[MACE-MPA-0 (machine-learned potential)] InAlGa2Sb4 (Cm): lowest optical phonon frequency at Γ (imaginary shown as negative) = 41.49 1/cm
[MACE-MPA-0+D3(BJ) (machine-learned potential)] orthorhombic Al₂InAs₂Sb (No. 44): lowest optical phonon frequency at Γ (imaginary shown as negative) = 60.12 1/cm
[PBE] tetragonal VHfO₄ (No. 115): lowest optical phonon frequency at Γ (imaginary shown as negative) = -155.9 1/cm
[PBEsol] rhombohedral Li₂HCl (No. 166), uniaxially strained by +2% along [1-100]: lowest optical phonon frequency at Γ (imaginary shown as negative) = 200.9 1/cm, one-third of the trace of the high-frequency dielectric tensor = 3.494